Simulation summary

| compound | space group | method | remark | mean electron effective mass [m_e] |
|---|---|---|---|---|
| Sr2HfTiO6 | I4/m | DFT (PBEsol) | doubtful | 0.77 |